We ran HSE06 hybrid DFT on B on Si's site next to C on O's site in α-quartz SiO2 (P3221) (charge 0, spin 1/2, about C1 symmetry, nucleus: O with 2 Si at 1.61 to 1.62 Å, 2.79 Å from the atom with the most spin) and found that its ¹⁷O A-tensor eigenvalue of smallest magnitude is -2.95 MHz, its oxygen-17 hyperfine interaction tensor eigenvalue with the middle absolute value is -2.99 MHz, its ¹⁷O A-tensor eigenvalue of largest magnitude is -10.9 MHz and its core-polarisation term of the isotropic ¹⁷O HFCC is 1.78 MHz.
When cobalt replacing hafnium in monoclinic HfO2 (P2_1/c) (charge -2, spin 3/2, about C1 symmetry, nucleus: O with 3 Hf at 2.09 to 2.17 Å and 1 Co at 2.29 Å, 2.29 Å from the atom with the most spin) is calculated with HSE06 hybrid DFT, the ¹⁷O A-tensor eigenvalue of smallest magnitude is -7.02 MHz, the oxygen-17 hyperfine interaction tensor eigenvalue with the middle absolute value is -7.18 MHz, the ¹⁷O A-tensor eigenvalue of largest magnitude is -12.6 MHz and the core-polarisation term of the isotropic ¹⁷O HFCC is 0.81 MHz.